Calculated properties

[rev-vdW-DF2] CNC(CH₂)NC adsorbed on Ru(0001) already carrying 3.9 CN adsorbates per square nanometre, 1.02 nm² cell (remark: the layer rearranges into a higher form than its reference, and a lower one may exist): shortest C-Ru distance (adsorbate C, surface Ru) = 1.99 Å, shortest N-Ru distance (adsorbate N, surface Ru) = 2.15 Å, longest C-N bond length in the adsorbate = 1.40 Å, adsorbate C–C bond length = 1.45 Å, intramolecular C–H bond length of the adsorbed species = 1.09 Å